Calculated properties

rev-vdW-DF2 predicts that the sublimation Mg2(C8H17N2)4(s) → Mg2(C8H17N2)4(g) (C8H17N2 has SMILES CC[N-]C(C)=NC(C)(C)C) (molecular crystal in P21/c with Z = 4 in the primitive cell, ordered approximant of a disordered structure) (remark: this method missed its lab check on differences between like compounds; this functional's sublimation energies depend on the pseudopotentials) has a magnitude of the static lattice energy (vibrations neglected) of 174.3 kJ/mol, a molar enthalpy of sublimation at T = 298 K, taken as the electronic sublimation energy minus 2RT of 169.4 kJ/mol, a cohesive energy of the crystal relative to unrelaxed molecules of 184.8 kJ/mol and a ΔE_intra (crystal conformation → relaxed gas-phase conformation) of -10.5 kJ/mol.
PBE0-D4//rev-vdW-DF2 predicts that the sublimation Hf2(C8H14NO2)2(OiPr)6(s) → Hf2(C8H14NO2)2(OiPr)6(g) (C8H14NO2 has SMILES COCCN=C(C)C=C(C)[O-]) (molecular solid of P-1 symmetry, primitive cell containing 1 formula unit, packing assumed from the corresponding zirconium compound) (remark: the same calculation in rev-vdW-DF2 missed its lab check on differences between like compounds) has a magnitude of the static lattice energy (vibrations neglected) of 153.6 kJ/mol, an enthalpy of sublimation at 298 K of 150.8 kJ/mol and a D4 contribution to ΔE_sub (static) of 196.8 kJ/mol.